At the DFT-PBE level, the (001) surface of WMoC (space group P21/c) (9.1 Å film) shows a surface energy σ of 3.07 J/m2. According to MACE-MPA-0 (machine-learned potential), the (11-20) surface of ScYAlN3 (space group P3m1) (9.5 Å film) has a surface energy σ of 1.68 J/m2. According to MACE-MPA-0 (machine-learned potential), the (010) face of LiPbOI (space group C2/m, #12) (d_slab = 8.1 Å) has a surface energy σ of 0.22 J/m2. At the DFT-PBE level, the (100) face of In₂GaSb₃ (space group I-4m2, #119) (d_slab = 4.6 Å) shows a surface energy σ of 0.30 J/m2. At the MACE-MPA-0 (machine-learned potential) level, the (110) face of Mn₃Zn₂Al (space group P4/mmm, #123) (d_slab = 5.8 Å) shows a surface energy σ of 1.59 J/m2. According to PET-OMAD-S (machine-learned potential), the (100) face of TaWGe₂Si₂ (space group C2/m, #12) (d_slab = 12.3 Å) has a surface energy σ of 1.78 J/m2. At the DFT-PBEsol level, the (110) face of VAu₄ (space group I4/m, #87) (d_slab = 9.1 Å) shows a surface energy σ of 1.43 J/m2. According to DFT (LDA), the (0001) face of tin dioxide (space group P3₂21, #154) (d_slab = 8.3 Å) has a surface energy σ of 0.85 J/m2. According to DFT-r2SCAN, the (11-20) face of Ti₃HfCN₃ (space group R3m, #160) (d_slab = 7.7 Å) (remark: doubtful: it includes the strain energy of another functional's geometry) has a surface energy σ of 3.05 J/m2. According to DFT-PBE, the (001) face of Ta₂NbSi₆ (space group C222, #21) (d_slab = 6.6 Å) has a surface energy σ of 2.37 J/m2. At the PET-OMat-S (machine-learned potential) level, the (11-20) face of Be₂YN₂Br (space group P-6m2, #187) (d_slab = 6.3 Å) (remark: doubtful: the cells may differ in a second way, such as a distortion that only some of them made, so their differences needn't come from the stated change) shows a surface energy σ of -0.57 J/m2. At the DFT-r2SCAN level, the (100) face of Ni₃AuIn₂ (space group I4mm, #107) (d_slab = 7.8 Å) (remark: doubtful: it includes the strain energy of another functional's geometry) shows a surface energy σ of 1.20 J/m2.